{"compound": "amorphous InGaZnO4 with a low mass density of 4.75 g cm⁻³", "system": "O atom (bonded to 2 In and 1 Ga; 3.56 Å from the defect) at interstitial H (charge -1; as H on metal; nearest metals In at 1.7 Å, Zn at 2.8 Å, Ga at 3.6 Å and Ga at 3.8 Å)", "method": "LAK on r2SCAN geometries", "remark": "such values missed their lab check; a learned potential made the glass; usually not the lowest form at this charge", "electric quadrupole coupling constant C_Q of the O-17 nucleus [MHz]": 4.65}